a-Ga$_{17}$Se$_{55}$Te$_{28}$ by r2SCAN+rVV10 (remark: a learned potential made the glass) → harmonic c$_{V}$ at 100 K 0.203 J/g·K, harmonic c$_{V}$ at 150 K 0.235 J/g·K, harmonic c$_{V}$ at 200 K 0.250 J/g·K, harmonic c$_{V}$ at 250 K 0.258 J/g·K, harmonic c$_{V}$ at room temperature 0.263 J/g·K, harmonic c$_{V}$ at 400 K 0.268 J/g·K
a-In$_{0.95}$Ga$_{0.05}$O$_{1.5}$ by r2SCAN+rVV10 (remark: a learned potential made the glass) → harmonic c$_{V}$ at 500 K 0.417 J/g·K, harmonic c$_{V}$ at 600 K 0.428 J/g·K
a-Zn$_{0.62}$W$_{0.2}$Ga$_{0.18}$O$_{1.49}$ by r2SCAN+rVV10 (remark: a learned potential made the glass) → harmonic c$_{V}$ at 100 K 0.201 J/g·K, harmonic c$_{V}$ at 150 K 0.282 J/g·K, harmonic c$_{V}$ at 200 K 0.342 J/g·K, harmonic c$_{V}$ at 250 K 0.386 J/g·K, harmonic c$_{V}$ at room temperature 0.419 J/g·K, harmonic c$_{V}$ at 400 K 0.463 J/g·K
a-Ti$_{0.5}$La$_{0.26}$Si$_{0.24}$O$_{1.87}$ by r2SCAN+rVV10 (remark: a learned potential made the glass) → harmonic c$_{V}$ at 500 K 0.643 J/g·K, harmonic c$_{V}$ at 600 K 0.669 J/g·K
a-Ga$_{9}$Ge$_{7}$Te$_{84}$ by r2SCAN+rVV10 (remark: a learned potential made the glass) → harmonic c$_{V}$ at 100 K 0.173 J/g·K, harmonic c$_{V}$ at 150 K 0.191 J/g·K, harmonic c$_{V}$ at 200 K 0.199 J/g·K, harmonic c$_{V}$ at 250 K 0.203 J/g·K, harmonic c$_{V}$ at room temperature 0.205 J/g·K, harmonic c$_{V}$ at 400 K 0.207 J/g·K
a-Y$_{0.29}$Hf$_{0.28}$Al$_{0.25}$La$_{0.18}$O$_{1.64}$ by r2SCAN+rVV10 (remark: a learned potential made the glass) → harmonic c$_{V}$ at 500 K 0.440 J/g·K, harmonic c$_{V}$ at 600 K 0.455 J/g·K
a-(BaO)$_{0.106}$(Bi$_{2}$O$_{3}$)$_{0.423}$(SiO$_{2}$)$_{0.471}$ by r2SCAN+rVV10 (remark: a learned potential made the glass) → harmonic c$_{V}$ at 100 K 0.150 J/g·K, harmonic c$_{V}$ at 150 K 0.201 J/g·K, harmonic c$_{V}$ at 200 K 0.239 J/g·K, harmonic c$_{V}$ at 250 K 0.268 J/g·K, harmonic c$_{V}$ at room temperature 0.290 J/g·K, harmonic c$_{V}$ at 400 K 0.321 J/g·K
a-Al$_{0.76}$Mg$_{0.24}$O$_{1.38}$ by r2SCAN+rVV10 (remark: a learned potential made the glass) → harmonic c$_{V}$ at 500 K 1.03 J/g·K, harmonic c$_{V}$ at 600 K 1.08 J/g·K
amorphous Ta52Ga26Ti22 oxide by r2SCAN+rVV10 (remark: a learned potential made the glass) → harmonic c$_{V}$ at 100 K 0.154 J/g·K, harmonic c$_{V}$ at 150 K 0.230 J/g·K, harmonic c$_{V}$ at 200 K 0.288 J/g·K, harmonic c$_{V}$ at 250 K 0.333 J/g·K, harmonic c$_{V}$ at room temperature 0.366 J/g·K, harmonic c$_{V}$ at 400 K 0.411 J/g·K
B$_{20}$Co$_{66}$P$_{14}$ metallic glass by DFT (r2SCAN) (remark: a learned potential made the glass) → harmonic c$_{V}$ at 500 K 0.513 J/g·K, harmonic c$_{V}$ at 600 K 0.523 J/g·K
amorphous Hf31La24Sr24Al21 oxide by r2SCAN+rVV10 (remark: a learned potential made the glass) → harmonic c$_{V}$ at 500 K 0.407 J/g·K, harmonic c$_{V}$ at 600 K 0.420 J/g·K
amorphous Si55La30Ti10B5 oxide by r2SCAN+rVV10 (remark: a learned potential made the glass) → harmonic c$_{V}$ at 100 K 0.215 J/g·K, harmonic c$_{V}$ at 150 K 0.316 J/g·K, harmonic c$_{V}$ at 200 K 0.396 J/g·K, harmonic c$_{V}$ at 250 K 0.460 J/g·K, harmonic c$_{V}$ at room temperature 0.512 J/g·K, harmonic c$_{V}$ at 400 K 0.589 J/g·K
amorphous Si62B30C8 at 2.505 g/cm³ by r2SCAN+rVV10 (remark: a learned potential made the glass) → harmonic c$_{V}$ at 500 K 0.999 J/g·K, harmonic c$_{V}$ at 600 K 1.04 J/g·K
a-AlHfSiO$_{x}$N$_{y}$ (Al:Hf:Si = 56:33:11, O:N = 50:50) by r2SCAN+rVV10 (remark: a learned potential made the glass) → harmonic c$_{V}$ at 100 K 0.139 J/g·K, harmonic c$_{V}$ at 150 K 0.223 J/g·K, harmonic c$_{V}$ at 200 K 0.297 J/g·K, harmonic c$_{V}$ at 250 K 0.358 J/g·K, harmonic c$_{V}$ at room temperature 0.406 J/g·K, harmonic c$_{V}$ at 400 K 0.472 J/g·K
a-Hf$_{0.48}$Sr$_{0.22}$Al$_{0.2}$Ba$_{0.1}$O$_{1.58}$ by r2SCAN+rVV10 (remark: a learned potential made the glass) → harmonic c$_{V}$ at 500 K 0.386 J/g·K, harmonic c$_{V}$ at 600 K 0.399 J/g·K
a-N$_{43}$O$_{10}$Si$_{47}$ (ρ = 2.589 g/cm³) by r2SCAN+rVV10 (remark: a learned potential made the glass) → harmonic c$_{V}$ at 500 K 0.955 J/g·K, harmonic c$_{V}$ at 600 K 1.02 J/g·K
a-Ge$_{49}$Te$_{51}$ by r2SCAN+rVV10 (remark: a learned potential made the glass) → harmonic c$_{V}$ at 100 K 0.194 J/g·K, harmonic c$_{V}$ at 150 K 0.220 J/g·K, harmonic c$_{V}$ at 200 K 0.231 J/g·K, harmonic c$_{V}$ at 250 K 0.237 J/g·K, harmonic c$_{V}$ at room temperature 0.240 J/g·K, harmonic c$_{V}$ at 400 K 0.243 J/g·K
amorphous As21Se79 by r2SCAN+rVV10 (remark: a learned potential made the glass) → harmonic c$_{V}$ at 100 K 0.228 J/g·K, harmonic c$_{V}$ at 150 K 0.268 J/g·K, harmonic c$_{V}$ at 200 K 0.288 J/g·K, harmonic c$_{V}$ at 250 K 0.298 J/g·K, harmonic c$_{V}$ at room temperature 0.304 J/g·K, harmonic c$_{V}$ at 400 K 0.311 J/g·K
amorphous Ge34As21Se45 by r2SCAN+rVV10 (remark: a learned potential made the glass) → harmonic c$_{V}$ at 500 K 0.322 J/g·K, harmonic c$_{V}$ at 600 K 0.324 J/g·K
a-Al$_{0.51}$Si$_{0.49}$O$_{1.745}$ by r2SCAN+rVV10 (remark: a learned potential made the glass) → harmonic c$_{V}$ at 100 K 0.251 J/g·K, harmonic c$_{V}$ at 150 K 0.413 J/g·K, harmonic c$_{V}$ at 200 K 0.551 J/g·K, harmonic c$_{V}$ at 250 K 0.667 J/g·K, harmonic c$_{V}$ at room temperature 0.761 J/g·K, harmonic c$_{V}$ at 400 K 0.901 J/g·K
a-Al$_{0.5}$Hf$_{0.33}$Y$_{0.17}$O$_{1.665}$ by r2SCAN+rVV10 (remark: a learned potential made the glass) → harmonic c$_{V}$ at 100 K 0.151 J/g·K, harmonic c$_{V}$ at 150 K 0.239 J/g·K, harmonic c$_{V}$ at 200 K 0.313 J/g·K, harmonic c$_{V}$ at 250 K 0.370 J/g·K, harmonic c$_{V}$ at room temperature 0.414 J/g·K, harmonic c$_{V}$ at 400 K 0.472 J/g·K
amorphous Zr55Cu30Al10Ni5 by DFT (r2SCAN) (remark: a learned potential made the glass) → harmonic c$_{V}$ at 500 K 0.327 J/g·K, harmonic c$_{V}$ at 600 K 0.329 J/g·K
amorphous As19Ge6Se75 by r2SCAN+rVV10 (remark: a learned potential made the glass) → harmonic c$_{V}$ at 500 K 0.314 J/g·K, harmonic c$_{V}$ at 600 K 0.316 J/g·K
a-Si$_{0.85}$B$_{0.15}$ (ρ = 2.456 g/cm³) by r2SCAN+rVV10 (remark: a learned potential made the glass) → harmonic c$_{V}$ at 500 K 0.883 J/g·K, harmonic c$_{V}$ at 600 K 0.910 J/g·K
a-Zn$_{0.4}$Al$_{0.31}$Ga$_{0.29}$O$_{1.3}$ by r2SCAN+rVV10 (remark: a learned potential made the glass) → harmonic c$_{V}$ at 100 K 0.229 J/g·K, harmonic c$_{V}$ at 150 K 0.341 J/g·K, harmonic c$_{V}$ at 200 K 0.431 J/g·K, harmonic c$_{V}$ at 250 K 0.501 J/g·K, harmonic c$_{V}$ at room temperature 0.554 J/g·K, harmonic c$_{V}$ at 400 K 0.625 J/g·K
amorphous Ti69N31 by DFT (r2SCAN) (remark: a learned potential made the glass; some cells are partly ordered) → harmonic c$_{V}$ at 500 K 0.613 J/g·K, harmonic c$_{V}$ at 600 K 0.629 J/g·K
a-Ti$_{0.43}$Nb$_{0.36}$Ta$_{0.21}$O$_{2.285}$ by r2SCAN+rVV10 (remark: a learned potential made the glass) → harmonic c$_{V}$ at 100 K 0.184 J/g·K, harmonic c$_{V}$ at 150 K 0.284 J/g·K, harmonic c$_{V}$ at 200 K 0.363 J/g·K, harmonic c$_{V}$ at 250 K 0.423 J/g·K, harmonic c$_{V}$ at room temperature 0.467 J/g·K, harmonic c$_{V}$ at 400 K 0.525 J/g·K
a-Sn$_{0.7}$In$_{0.2}$Zn$_{0.1}$O$_{1.8}$ by r2SCAN+rVV10 (remark: a learned potential made the glass) → harmonic c$_{V}$ at 100 K 0.162 J/g·K, harmonic c$_{V}$ at 150 K 0.239 J/g·K, harmonic c$_{V}$ at 200 K 0.299 J/g·K, harmonic c$_{V}$ at 250 K 0.344 J/g·K, harmonic c$_{V}$ at room temperature 0.377 J/g·K, harmonic c$_{V}$ at 400 K 0.419 J/g·K
amorphous Si80B20 oxynitride with 53% N by r2SCAN+rVV10 (remark: a learned potential made the glass; the cells have voids) → harmonic c$_{V}$ at 100 K 0.204 J/g·K, harmonic c$_{V}$ at 150 K 0.359 J/g·K, harmonic c$_{V}$ at 200 K 0.499 J/g·K, harmonic c$_{V}$ at 250 K 0.623 J/g·K, harmonic c$_{V}$ at room temperature 0.729 J/g·K, harmonic c$_{V}$ at 400 K 0.892 J/g·K
a-HfAlO$_{x}$N$_{y}$ (Hf:Al = 88:12, O:N = 50:50) by r2SCAN+rVV10 (remark: a learned potential made the glass) → harmonic c$_{V}$ at 100 K 0.110 J/g·K, harmonic c$_{V}$ at 150 K 0.161 J/g·K, harmonic c$_{V}$ at 200 K 0.202 J/g·K, harmonic c$_{V}$ at 250 K 0.234 J/g·K, harmonic c$_{V}$ at room temperature 0.258 J/g·K, harmonic c$_{V}$ at 400 K 0.289 J/g·K
a-SiAlBSrO$_{x}$N$_{y}$ (Si:Al:B:Sr = 58:15:14:13, O:N = 42:58) by r2SCAN+rVV10 (remark: a learned potential made the glass) → harmonic c$_{V}$ at 100 K 0.209 J/g·K, harmonic c$_{V}$ at 150 K 0.342 J/g·K, harmonic c$_{V}$ at 200 K 0.461 J/g·K, harmonic c$_{V}$ at 250 K 0.563 J/g·K, harmonic c$_{V}$ at room temperature 0.649 J/g·K, harmonic c$_{V}$ at 400 K 0.777 J/g·K
a-Al$_{0.82}$Ti$_{0.13}$Ta$_{0.05}$O$_{1.615}$ by r2SCAN+rVV10 (remark: a learned potential made the glass) → harmonic c$_{V}$ at 100 K 0.198 J/g·K, harmonic c$_{V}$ at 150 K 0.350 J/g·K, harmonic c$_{V}$ at 200 K 0.483 J/g·K, harmonic c$_{V}$ at 250 K 0.593 J/g·K, harmonic c$_{V}$ at room temperature 0.678 J/g·K, harmonic c$_{V}$ at 400 K 0.795 J/g·K